First-principles data

With DFT (PBE), we obtain for Mn3Fe3Sn2N2 (space group No. 115) (+1.6% biaxial strain in the (100) plane) a unit-cell parameter c of 7.969 Å, a theoretical density of 8.121 g cm⁻³, an average nearest-neighbor distance of 2.120 Å, a minimum first-shell distance around Fe of 1.931 Å, a maximum distance from Fe to its first-shell neighbors of 1.986 Å and a relative change in the (100) interplanar spacing of -1.219 %.

Calculations on Zn2TeSe (space group No. 115) (+0.5% biaxial strain in the (100) plane) with DFT (PBE) yield a unit-cell parameter c of 5.969 Å, a theoretical density of 5.257 g cm⁻³, an average nearest-neighbor distance of 2.556 Å, a minimum first-shell distance around Se of 2.524 Å, a maximum distance from Se to its first-shell neighbors of 2.531 Å and a relative change in the (100) interplanar spacing of -0.308 %.

With r²SCAN+D3(BJ), we obtain for HgCl (mercurous chloride) (space group No. 139) a unit-cell parameter c of 11.04 Å, a theoretical density of 7.192 g cm⁻³, an average nearest-neighbor distance of 2.458 Å and a d_min(Hg–any atom) of 2.458 Å. As measured, it has a = 4.48, c = 10.906 Å (calomel) and a density of 7.18 g/cm³ (β, tetragonal).

With DFT (PBEsol), we obtain for w-BN (space group P63mc) (-1% biaxial strain in the (10-10) plane) a unit-cell parameter c of 4.163 Å, a theoretical density of 3.564 g cm⁻³, an average nearest-neighbor distance of 1.550 Å, a minimum first-shell distance around N of 1.550 Å, a maximum distance from N to its first-shell neighbors of 1.559 Å and a relative change in the (10-10) interplanar spacing of 0.217 %. In experiments on unstrained BN (wurtzite (B4), P63mc), a = 2.55, c = 4.215 Å (X-ray powder diffraction). In experiments on unstrained BN (wurtzite, P63mc), the density is 3.49 g/cm³ (296 K).

With DFT (PBEsol), we obtain for tetragonal rutile vanadium dioxide (-1% uniaxial strain along [100]) a unit-cell parameter c of 2.807 Å, a theoretical density of 4.780 g cm⁻³, an average nearest-neighbor distance of 1.905 Å, a minimum first-shell distance around V of 1.905 Å, a maximum distance from V to its first-shell neighbors of 1.916 Å and an average transverse strain of 0.391 %. As measured, unstrained VO2 (C4 (rutile type), P42/mnm) has a density of 4.65 g/cm³. As measured, unstrained VO2 (rutile R, P42/mnm) has a = 4.55, c = 2.86 Å (high-temperature phase).

Calculations on LaGaSc2O6 (space group No. 146) (-1.2% biaxial strain in the (10-10) plane) with DFT (PBE) yield a unit-cell parameter c of 14.06 Å, a theoretical density of 5.388 g cm⁻³, an average nearest-neighbor distance of 2.055 Å, a minimum first-shell distance around Sc of 2.047 Å, a maximum distance from Sc to its first-shell neighbors of 2.196 Å and a relative change in the (10-10) interplanar spacing of 1.018 %.

Calculations on Ge2SiN4 (space group No. 122) (-1.5% biaxial strain in the (100) plane) with DFT (r2SCAN) yield a unit-cell parameter c of 6.515 Å, a theoretical density of 5.161 g cm⁻³, an average nearest-neighbor distance of 1.763 Å, a minimum first-shell distance around Si of 1.730 Å, a maximum distance from Si to its first-shell neighbors of 1.734 Å and a relative change in the (100) interplanar spacing of 1.635 %.

Calculations on ZrTi3Se8 (space group No. 115) (-1% biaxial strain in the (100) plane) with DFT (PBEsol) yield a unit-cell parameter c of 10.20 Å, a theoretical density of 5.446 g cm⁻³, an average nearest-neighbor distance of 2.516 Å, a minimum first-shell distance around Ti of 2.496 Å, a maximum distance from Ti to its first-shell neighbors of 2.561 Å and a relative change in the (100) interplanar spacing of 0.215 %.

Calculations on Ru4Ge3Si (space group No. 146) (+2% biaxial strain in the (11-20) plane) with DFT (PBE) yield a unit-cell parameter c of 8.499 Å, a theoretical density of 9.208 g cm⁻³, an average nearest-neighbor distance of 2.456 Å, a minimum first-shell distance around Ge of 2.454 Å, a maximum distance from Ge to its first-shell neighbors of 3.090 Å and a relative change in the (11-20) interplanar spacing of -1.355 %.

With DFT (PBEsol), we obtain for TaNb2Ru9 (space group No. 164) (-2.4% biaxial strain in the (10-10) plane) a unit-cell parameter c of 6.513 Å, a theoretical density of 12.74 g cm⁻³, an average nearest-neighbor distance of 2.658 Å, a minimum first-shell distance around Nb of 2.658 Å, a maximum distance from Nb to its first-shell neighbors of 2.748 Å and a relative change in the (10-10) interplanar spacing of 1.926 %.

With DFT (PBE), we obtain for RuCoNi2Si8 (space group No. 166) (+3.6% biaxial strain in the (11-20) plane) a unit-cell parameter c of 39.69 Å, a theoretical density of 4.934 g cm⁻³, an average nearest-neighbor distance of 2.367 Å, a minimum first-shell distance around Si of 2.337 Å, a maximum distance from Si to its first-shell neighbors of 3.193 Å and a relative change in the (11-20) interplanar spacing of -3.850 %.

With DFT (PBE), we obtain for trigonal tellurium (space group No. 152) (+1.5% biaxial strain in the (10-10) plane) a unit-cell parameter c of 6.046 Å, a theoretical density of 5.966 g cm⁻³, an average nearest-neighbor distance of 2.890 Å, a minimum first-shell distance around Te of 2.890 Å, a maximum distance from Te to its first-shell neighbors of 2.900 Å and a relative change in the (10-10) interplanar spacing of -1.673 %. In the lab, unstrained Te (A8, P3121) shows a = 4.45, c = 5.88 Å. In the lab, unstrained Te (trigonal, P3121) shows a density of 6.2 g/cm³ (298 K).

With PBE+D3(BJ), we obtain for MoBr3 (molybdenum tribromide) (space group No. 193) (-0.8% biaxial strain in the (10-10) plane) a unit-cell parameter c of 5.915 Å, a theoretical density of 5.040 g cm⁻³, an average nearest-neighbor distance of 2.580 Å, a minimum first-shell distance around Mo of 2.579 Å, a maximum distance from Mo to its first-shell neighbors of 2.581 Å and a relative change in the (10-10) interplanar spacing of 0.390 %. Experimentally, unstrained MoBr3 (hexagonal, P63/mcm) has a density of 4.89 g/cm³ (298 K).

Calculations on SiGe (space group P63/mmc) (-2.4% uniaxial strain along [11-20]) with DFT (PBEsol) yield a unit-cell parameter c of 12.88 Å, a theoretical density of 3.964 g cm⁻³, an average nearest-neighbor distance of 2.362 Å, a minimum first-shell distance around Ge of 2.383 Å, a maximum distance from Ge to its first-shell neighbors of 2.470 Å and an average transverse strain of 0.488 %.

With DFT (PBEsol), we obtain for α-silicon nitride (-0.5% biaxial strain in the (10-10) plane) a unit-cell parameter c of 5.605 Å, a theoretical density of 3.184 g cm⁻³, an average nearest-neighbor distance of 1.728 Å, a minimum first-shell distance around Si of 1.720 Å, a maximum distance from Si to its first-shell neighbors of 1.749 Å and a relative change in the (10-10) interplanar spacing of 0.338 %. As measured, unstrained Si3N4 (α hexagonal, P31c) has a density of 3.18 g/cm³ (theoretical density). As measured, unstrained Si3N4 (α, P31c) has a = 7.818, c = 5.591 Å (single crystal, X-ray diffraction).

Calculations on Al3As2Sb (space group P3m1) (+1.5% biaxial strain in the (10-10) plane) with DFT (r2SCAN) yield a unit-cell parameter c of 10.29 Å, a theoretical density of 3.825 g cm⁻³, an average nearest-neighbor distance of 2.511 Å, a minimum first-shell distance around Al of 2.486 Å, a maximum distance from Al to its first-shell neighbors of 2.690 Å and a relative change in the (10-10) interplanar spacing of -0.902 %.